Calculated properties

tantalum nitride (Ta$_5$N$_6$) (space group P6$_3$/mcm, No. 193), Bi-for-Ta substitution, most favorable crystallographically distinct site | r2SCAN | Bader charge of Bi: 1.77 e | magnetic moment of Bi: 0 μB | relaxation volume: 11.8 Å³ | shortest Bi-N distance: 2.28 Å